Simulation summary

## α-tellurium dioxide, substitutional strontium on the tellurium site (Sr(Te)), at the chemical-potential limit giving the lowest formation energy, Δμ(Sr) = -6.32 eV, Δμ(Te) = -0.61 eV (elemental references)
r²SCAN with HSE06 band edges results
remark: not converged with the cell's size; not checked against measurements
E_form at the VBM (q = 0): 2.71 eV
E_form at the VBM (q = -2): 5.32 eV
defect formation energy at mid-gap: 1.15 eV

## rhodium (Fm-3m), interstitial N-N pair, 108-site supercell, N–N distance 4.66 Å, no shared host neighbors, each N coordinated by 6 Rh
RPBE on rescaled r²SCAN geometries results
remark: not checked against measurements
Eb (positive if bound): -0.012 eV

## reaction Ir(C2H4)2(acac)* + O* → Ir(CH3C(O)CC(CH3)O)(C2H4)2* + OH* on Ir(211) precovered with 7.7 O per nm², 1.82 nm² cell, acac: acetylacetonate
harmonic transition-state theory on RPBE//rev-vdW-DF2 results
remark: the barrier may be too high, as the path starts above the reactants' lowest state; may be too fast, as any rise to the separated fragments isn't counted
log10 of the site-normalized forward rate constant in s⁻¹ at unit coverages, 200 °C: -23.1
log10 of the site-normalized forward rate constant in s⁻¹ at unit coverages, 300 °C: -16.9
log10 of the site-normalized forward rate constant in s⁻¹ at unit coverages, 400 °C: -12.6

## gaseous ScCl2(OtBu)⁻, doublet, anion of: (tert-butoxo)dichloroscandium
ωB97X-D3(BJ) results
center–ligand internuclear distance R(Sc–Cl): 2.419 angstrom
Sc–O separation: 1.915 angstrom
Cl-Sc-Cl bond angle: 122 deg
Cl-Sc-O bond angle: 119 deg